1. (010)-oriented ScZr5Rh6 surface [Cmmm, #65], 13.8 Å thick film: DFT-HSE06 electron work function 3.98 eV
2. (110)-oriented TaNbSn surface [I4mm, #107], 12.4 Å thick film: DFT (LDA) electron work function 4.69 eV
3. (11-20)-oriented SrAuAg2 surface [R3m, #160], 4.7 Å thick film: DFT-HSE06 electron work function 3.87 eV
4. (11-20)-oriented TmPtP surface [P-6m2, #187], 4.1 Å thick film: DFT-PBEsol electron work function 4.13 eV
5. (100)-oriented CuAl2-type Ta2Ni surface, 12.3 Å thick film: DFT-HSE06 electron work function 3.60 eV
6. Hf3C2N [P-3m1], (10-10) surface, 5.6 Å film: DFT-HSE06 electron work function 4.34 eV
7. (001)-oriented Ti6CO2 surface [Pnnm, #58], 4.4 Å thick film: DFT-PBEsol electron work function 3.32 eV
8. (100)-oriented CaIr2SiGe surface [P4/nmm, #129], 6.2 Å thick film: DFT-PBEsol electron work function 4.20 eV